First-principles data

Calculations on AgNbSiS4 in P2/m with r2SCAN+rVV10 yield a crystallographic density D_x of 4.13 g cm⁻³, a formation energy ΔE_cp relative to the most competing phases of 54 meV per atom, an atomisation energy per atom of 4.68 eV per atom and a DOS(E_F) of 0.18 per eV per atom.

Calculations on Al2VO4 in Imma with DFT-r2SCAN yield a crystallographic density D_x of 4.19 g cm⁻³, a formation energy ΔE_cp relative to the most competing phases of 71 meV per atom and an atomisation energy per atom of 6.27 eV per atom.

With r2SCAN+rVV10, we obtain for In2GeTe4 in I-4 a crystallographic density D_x of 5.33 g cm⁻³, a formation energy ΔE_cp relative to the most competing phases of 111 meV per atom and an atomisation energy per atom of 2.98 eV per atom.

Calculations on Cs2NiFeO4 in P21 with r2SCAN+U yield a crystallographic density D_x of 5.09 g cm⁻³ and a formation energy ΔE_cp relative to the most competing phases of 35 meV per atom.

With DFT-r2SCAN, we obtain for TiTa3N6 in R3 a crystallographic density D_x of 9.94 g cm⁻³, a formation energy ΔE_cp relative to the most competing phases of 133 meV per atom, an atomisation energy per atom of 7.00 eV per atom and a DOS(E_F) of 0.38 per eV per atom.

Calculations on V2MoO7 in P-1 with r2SCAN+U+rVV10 yield a crystallographic density D_x of 4.20 g cm⁻³, a formation energy ΔE_cp relative to the most competing phases of 54 meV per atom and a DOS(E_F) of 0.05 per eV per atom.

With r2SCAN+rVV10, we obtain for GaCrGeS5 in P-1 a crystallographic density D_x of 3.72 g cm⁻³, a formation energy ΔE_cp relative to the most competing phases of 54 meV per atom and an atomisation energy per atom of 3.97 eV per atom.

Calculations on KTlHg2Te4 in I-42m with r2SCAN+rVV10 yield a crystallographic density D_x of 6.78 g cm⁻³, a formation energy ΔE_cp relative to the most competing phases of 137 meV per atom, an atomisation energy per atom of 2.13 eV per atom and a DOS(E_F) of 0.08 per eV per atom.